Simulation summary

Y2PdZn in Fm-3m by DFT (PBEsol) => calculated density 6.82 g/cm3, DOS at the Fermi level 0.53 per eV per atom
TaS3 (tantalum trisulfide) in P2_1/m, monoclinic by rev-vdW-DF2 => calculated density 6.37 g/cm3, energy above the convex hull of competing phases 34 meV/atom, DOS at the Fermi level 0.23 per eV per atom [experiment: TaS3 (monoclinic, P21/m): density = 6.2 g/cm³ (X-ray diffraction)]
Ba2CaH6 in P-3, trigonal by DFT (r2SCAN) => calculated density 3.55 g/cm3, energy above the convex hull of competing phases 31 meV/atom, E_coh 2.86 eV/atom
rhombohedral chromium(III) chloride by r2SCAN+rVV10 => calculated density 2.98 g/cm3, energy above the convex hull of competing phases -301 meV/atom, E_coh 3.51 eV/atom [experiment: CrCl3 (hexagonal): density = 2.87 g/cm³ (298 K); CrCl3 (phase not stated): cohesive energy = 3.19 eV per atom (heats of formation)]